Within PBEsol, randomly placed P atoms on Cu sites in Cu (Fm-3m) (12.0 per 100 lattice sites) is found to have a density of 8.62 g/cm³ and a volume change from the perfect crystal with as many sites (uncertain by 0.5 points or more) of 2.0 %. Within HSE06-D3(BJ)//r²SCAN+rVV10, the reaction [C8H11O2Si]* + Mo(CO)6 → [C8H11O2Si]Mo(CO)5* + CO at a full inhibitor layer of trimethoxy(phenyl)silane (bound by SiPh(OMe)3 + H* → SiC8H11O2* + CH4O; 2.1 per nm²) on amorphous SiO2 with 4.1×10¹⁴ OH/cm² (A = 1.45 nm² per cell) (remark: not checked against measurements; one patch of a glass that a learned potential made; the slab has a lower form) is found to have a transition-state energy (relative to the separated reactants) of 0.64 eV, an activation barrier (from the adsorbed state) of 1.32 eV, a reaction energy (from the separated reactants to the adsorbed products) of 0.21 eV and a reaction energy (from the separated reactants to the separated products) of 0.44 eV. A Zn atom (bonded to 5 O; 3.01 Å from the defect) at interstitial H (charge -1; as H on metal; nearest metals Zn at 1.7 Å, Zn at 1.8 Å, Zn at 2.5 Å, Zn at 2.6 Å and Zn at 3.0 Å) in amorphous indium-zinc oxide (1:3 In:Zn) was studied in r²SCAN (remark: not checked against measurements; a learned potential made the glass; usually not the lowest form at this charge; includes a lasting rearrangement of the glass; without the cell's charged background, about 0.2 eV higher per unit of positive charge; with the core hole its sign may differ), where its initial-state Zn 1s binding-energy shift (relative to its element's mean in the defect-free film) equals -0.17 eV and its initial-state Zn 1s binding-energy shift (relative to the same atom without the defect) equals 0.05 eV. Within PBEsol on HSE06 geometries, F incorporated on the O sublattice adjacent to a vacant O site (FO–VO) in monoclinic ZrO2 (P21/c) (charge 0, spin 1/2, on the O site with 4 Zr at a mean 2.21 Å and the O site with 3 Zr at a mean 2.09 Å, about C1 symmetry, nucleus: Zr with 6 O at 2.06 to 2.26 Å, 3.34 Å from the atom with the most spin) (remark: not checked against measurements) is found to have a quadrupole coupling eQVzz/h of ⁹¹Zr of -33.3 MHz. Within HSE06, an N dangling bond (backed by three Ga) with O in place of the N near the interface of SiO2 on the polar faces of Al0.25Ga0.75N (1.1 Å into the Al0.25Ga0.75N from interface 2, the N face, (000-1), of Al0.25Ga0.75N against SiO2) (remark: one site in one model) is found to have a net spin moment (charge state 0) of 0.00 μB, a length of the O atom's shortest bond, to Ga (charge state 0) of 1.875 Å and an intrinsic atomic orbital (IAO) charge of the O atom (charge state 0) of -0.74 e. Within ωB97M(2) with measured sublimation enthalpies, the reaction Rh(C2H4)2Cp(g) + 49/2 H2O2(g) → Rh(s) + 9 CO2(g) + 31 H2O(g) (remark: the same calculation in ωB97M-V missed its lab check) is found to have a reaction enthalpy at 298 K of -82.17 eV. Within optB88-vdW//rev-vdW-DF2, HBr adspecies on the Si termination of Mo5Si3(110) (remark: the same calculation in rev-vdW-DF2 missed its lab check) is found to have an adsorption energy (negative if bound) of -0.34 eV. Within transition-state theory on rev-vdW-DF2//r²SCAN+rVV10, the reaction [C6H6N]* + HfCl4 → Cl* + [C6H6N]HfCl3 at a full inhibitor layer of aniline (bound by aniline + OH* → C6H6N* + H2O; 3.8 per nm²) on disordered RuO2 on Ru(0001) with an OH density of 3.8 nm⁻² (ruthenium native-oxide model) (10 Pa gas pressure, 1.57 nm² cell) (remark: not checked against measurements; from a constrained structure, not a true saddle; its electronic state is in doubt; one patch of a glass that a learned potential made; the products lie above the transition state; with estimated vibrations) is found to have a Arrhenius activation energy of the reaction from the adsorbed state (250 °C) of 1.01 eV, a log10 of the rate constant of the reaction from the adsorbed state in s⁻¹ (250 °C) of 3.4 and a log10 of the reaction probability per collision (250 °C) of -12.7. Within r²SCAN+rVV10, polar orthorhombic (space group No. 29) HfO2 co-substituted with La (12.5% of cation sites) and Ti (6.25% of cation sites) plus compensating O-site vacancies (3.12% of O sites) (σ = 0, single SQS configuration, Hf26La4Ti2O62) (remark: the polar phase is strongly distorted) is found to have a volume per cation site of 34.47 Å³ and a mean polar displacement of the anions from their fluorite sites of 0.178 Å. Within r²SCAN+rVV10, wurtzite-structure AlN with 8.33% of its cation sites occupied by Sc ((0001) film, 0% biaxial strain, one Al44Sc4N48 SQS) is found to have an effective coordination number of Al of 4.0, a mean bond length of Al of 1.894 Å, an effective coordination number of Sc of 4.0, a mean bond length of Sc of 2.055 Å, an effective coordination number of N of 3.9 and a mean bond length of N of 1.902 Å. Within r²SCAN+rVV10, wurtzite-structure Ga0.75Sc0.25N with 2.08% of its cation sites occupied by B (σ = 0, single SQS configuration, Ga35Sc12BN48) (remark: not checked against measurements) is found to have a longitudinal sound speed along c at open circuit of 7.36 km/s. Within PBEsol + Landauer transport, the asymmetric 44.4° grain boundary (1 -11 5)/(-1 -1 1) (Σ21) in CsCl-type IrAl (remark: the same calculation in r2SCAN missed its lab check on pure metals' clean boundaries; a form of nearly equal energy has another resistance; may not be converged) is found to have a specific resistance of 6.16 fΩ m², a mean electron reflection probability of 66.8 % and a Landauer conductance per area of 0.1084 ×10¹⁵ S/m². SrZrO3 perovskite ((001) film, biaxial ε_∥ = +3%, SG Pnma, pc axes a ≤ b) was studied in PBEsol on r²SCAN+rVV10 geometries (remark: not checked against measurements), where its mean Born effective charge of O along a equals -2.79 e, its mean Born effective charge of O along b equals -2.79 e and its mean Born effective charge of O along c equals -2.85 e. the Σ37 (743)[-111] symmetric tilt grain boundary in fcc Al was studied in r²SCAN, where its radius of the largest interstitial hole, to the nearest nucleus equals 2.32 Å. Within r²SCAN molecular dynamics, one impact of a neutral 25 eV Ar atom on F-passivated 2×1 Si(100) surface with each dimer atom capped by a single F (incident along the normal, on a line that passes 1.31 Å from Si 2.5 Å below the top and 0.63 Å from Si 3.9 Å below the top, slab at 0 K, depths below the host's highest atom, negative above it) (remark: one trajectory, not a mean) is found to have a kinetic energy of the slab (at 1.2 fs) of 0.00 eV, a kinetic energy of the slab (at 7.1 fs) of 0.00 eV, a kinetic energy of the slab (at 13 fs) of 0.01 eV, a kinetic energy of the slab (at 19 fs) of 0.10 eV, a kinetic energy of the slab (at 25.1 fs) of 0.42 eV and a kinetic energy of the slab (at 31.3 fs) of 0.75 eV. A Ga atom (neighbours O at 1.84, 1.86, 1.87 and 1.89 Å; nearest metal Ga at 3.00 Å; 4.53 Å from the defect) at an O vacancy holding one H (charge 0; as H on metal; the missing O was bonded to 3 Ga; nearest metals Ga at 1.7 Å, Ga at 2.2 Å, Ga at 2.4 Å, Ga at 3.1 Å and Zn at 3.5 Å) in amorphous Ga-Zn oxide (Ga:Zn = 5:1) was studied in LAK on r²SCAN geometries (remark: a learned potential made the glass; this form is never the stable one in HSE06), where its net s spin on the atom (in its PAW sphere) equals 0.005 electrons, its net p spin on the atom (in its PAW sphere) equals 0.005 electrons and its net d spin on the atom (in its PAW sphere) equals 0.001 electrons.